Computed values

According to r2SCAN+rVV10, one Cl2 molecule in hydrogenated amorphous carbon (a-C:H) with 36% H (modelled as C96H54) (at one cell's lowest site, centred 1.14 Å from the nearest atom of the undisturbed glass, closest contact Cl to H 2.44 Å) (remark: not checked against measurements; the glass is a bond-switching model; for the intact gas, which may also react with the glass) has an insertion energy (from the gas phase, negative when bound) of 1.57 eV and a ZPE correction to the solution energy of 0.05 eV. According to scalar-relativistic r2SCAN, an isolated pair of neutral Mo and Cd atoms (lowest electronic state found, positive if the Cd end is positive) has an electric dipole moment μ(r = 0.8 Å) of -3.52 D, an electric dipole moment μ(r = 0.9 Å) of -3.91 D, an electric dipole moment μ(r = 1 Å) of -4.39 D, an electric dipole moment μ(r = 1.1 Å) of -4.76 D, an electric dipole moment μ(r = 1.2 Å) of -4.84 D and an electric dipole moment μ(r = 1.3 Å) of -4.45 D.